Task: estimate the r²SCAN result for CrNi9Zr2 (space group P4/mmm).
Answer: permittivity at 633 nm (ε1) 3.5 and permittivity at 633 nm (ε2) 40

Task: estimate the r2SCAN+rVV10 result for Ag2InMgTe4 (space group I-4).
Answer: permittivity at 633 nm (ε1) 6.2 and permittivity at 633 nm (ε2) 0.77

Q: What does r²SCAN give for Al12La (space group I4/mmm)?
A: The permittivity at 633 nm (ε1) is -41 and the permittivity at 633 nm (ε2) is 30.

Q: What does r²SCAN give for Ag2Na (space group Fd-3m)?
A: The permittivity at 633 nm (ε1) is -14 and the permittivity at 633 nm (ε2) is 6.6.

Task: estimate the r²SCAN result for BaAgAl (space group P21/c).
Answer: permittivity at 633 nm (ε1) -3.9 and permittivity at 633 nm (ε2) 14

Q: What does r²SCAN give for B4Fe5Y2 (space group Fmmm)?
A: The permittivity at 633 nm (ε1) is 4.2 and the permittivity at 633 nm (ε2) is 16.

Q: What does r²SCAN give for FeHfMnTi (space group F-43m)?
A: The permittivity at 633 nm (ε1) is 2.8 and the permittivity at 633 nm (ε2) is 13.

Task: estimate the r²SCAN result for Ti6MnRu5 (space group Immm).
Answer: permittivity at 633 nm (ε1) 29 and permittivity at 633 nm (ε2) 37

Q: What does r²SCAN give for Ti2IrPdCu2Ga2 (space group P-4m2)?
A: The permittivity at 633 nm (ε1) is 3.5 and the permittivity at 633 nm (ε2) is 25.

Task: estimate the r²SCAN result for VNiPt (space group Pmmm).
Answer: permittivity at 633 nm (ε1) 6.9 and permittivity at 633 nm (ε2) 44

Task: estimate the r²SCAN result for CuGe2LaPd (space group P4/nmm).
Answer: permittivity at 633 nm (ε1) -1.3 and permittivity at 633 nm (ε2) 14

Q: What does r²SCAN give for Ga4Rh3 (space group R-3m)?
A: The permittivity at 633 nm (ε1) is -4.4 and the permittivity at 633 nm (ε2) is 20.

Task: estimate the r²SCAN result for Ba2CuPd4Sn3 (space group P-4m2).
Answer: permittivity at 633 nm (ε1) -5.3 and permittivity at 633 nm (ε2) 9.8

Task: estimate the r²SCAN result for Pd2Cu5Al (space group Pbam).
Answer: permittivity at 633 nm (ε1) -11 and permittivity at 633 nm (ε2) 12

Task: estimate the r²SCAN result for AuCu2Ni2Zn2 (space group C2/m).
Answer: permittivity at 633 nm (ε1) -5.1 and permittivity at 633 nm (ε2) 18

Task: estimate the r2SCAN+rVV10 result for CoPd2Se6 (space group C2/m).
Answer: permittivity at 633 nm (ε1) 4.9 and permittivity at 633 nm (ε2) 21